SevenNet-l3i5 (machine-learned potential) predicts that Fe2Co4Pd3Pt3 (Cm) has a maximum zone-centre phonon frequency ω_max of the modelled cell of 285.8 1/cm.